Computed values

Calculations on Ti diffusion along the coincidence interface of Ru(0001) with Ta-terminated WC-type TaN(0001) (matched at 16:13 surface cells, rotated by 13.9°, TaN strained by 2.2% and 2.2%) with GGA-PBEsol (remark: the same calculation in r2SCAN missed its lab check; an idealized interface) yield a Ti–V pair migration energy along [2-1-10] (Ru sites) of 2.45 eV and a Ti–V pair migration energy along [01-10] (Ru sites) of 2.45 eV.

With GGA-PBEsol, we obtain for boundary diffusion of Ti in hcp Ru along the (10-12)[1-210] symmetric tilt boundary (remark: the same calculation in r2SCAN missed its lab check) a Ti–V pair migration energy along [1-210] (Ru sites) of 2.28 eV, a Ti–V pair migration energy along [10-1-1] (Ru sites) of 2.83 eV and a titanium interstitial or interstitialcy migration barrier in the [1-210] direction of 0.53 eV.